First-principles data

[r²SCAN] CrO5Pb2 (C2/m), under uniaxial strain of -0.8% in the [100] direction: static dielectric constant = 24.3
[r²SCAN] beta-BeO, (001) in-plane biaxial strain of +2%, no out-of-plane cell relaxation: static dielectric constant = 7.2; vs lab value: unstrained BeO (P63mc): static permittivity 6.7 (ceramic)
[PBEsol] low quartz (O2Si): static dielectric constant = 4.6; vs lab value: static permittivity 4.5 (quartz, at 1.8 GHz)
[PBEsol] cubic SZn, (110) in-plane biaxial strain of +1.5%, no out-of-plane cell relaxation: static dielectric constant = 9.4; vs lab value: SZn (sphalerite, F-43m): static permittivity 8.32 (single crystal, clamped (constant strain))
[PBEsol] AlBNP (P3m1), (0001) in-plane biaxial strain of -2% (remark: doubtful): static dielectric constant = 10.2
[PBEsol] Mg2O3Zn (I4/mmm), (001) in-plane biaxial strain of +0.8%: static dielectric constant = 14.6
[PBE+D3(BJ)] Janus SSeSn (P3m1) (remark: doubtful): static dielectric constant = 18.2
[PBE] O6PdSr4 (R-3c): static dielectric constant = 17.1
[PBEsol] AlInN2 (I-42d), (001) in-plane biaxial strain of +2.4% (remark: doubtful): static dielectric constant = 11.3
[PBE] AlN2Sc (P3m1), (0001) in-plane biaxial strain of -1.5%: static dielectric constant = 11.5
[PBE+D3(BJ)] CdCl2 (Fm-3m): static dielectric constant = 20.2
[PBE] LuO3Y (P3m1), (0001) in-plane biaxial strain of +3.6%: static dielectric constant = 26.0
[PBE+D3(BJ)] CaHMgN (I41md): static dielectric constant = 30.0
[PBEsol] Al5As3P2 (I-4m2), +2% strain along the [100] axis, no transverse cell relaxation: static dielectric constant = 11.3
[PBEsol] antifluorite Li2S (Fm-3m), (001) in-plane biaxial strain of +2%: static dielectric constant = 7.8
[PBEsol] AgLaO2 (R-3m), under 5 GPa: static dielectric constant = 10.9
[PBE] Mg2GeO4 (P-3m1), -0.5% biaxial strain in the (0001) plane: static dielectric constant = 8.8
[PBE] AgCl (F-43m), +3% uniaxial strain along [110] (remark: doubtful): static dielectric constant = 7.6; vs lab value: unstrained AgCl (Fm-3m): static permittivity 11.2 (298 K)
[PBE] SrTiO3 (R3m), +0.75% biaxial strain in the (11-20) plane: static dielectric constant = 93.3; vs lab value: unstrained SrTiO3 (perovskite, Pm-3m): static permittivity 300 (298 K)
[PBE+D3(BJ)] HfO2 (P42/nmc): static dielectric constant = 119.0; vs lab value: HfO2 (phase not stated): static permittivity 24
[PBE+D3(BJ)] Cl8ScTa (P2), (001) in-plane biaxial strain of -1%: static dielectric constant = 6.6
[PBE] HfO8Si2Zr (I-4m2), under uniaxial strain of +2.4% in the [100] direction: static dielectric constant = 13.4
[PBEsol] Mg2Zn2S3Se (P3m1): static dielectric constant = 8.2
[r²SCAN] GaGeO7ScSi (P1): static dielectric constant = 10.8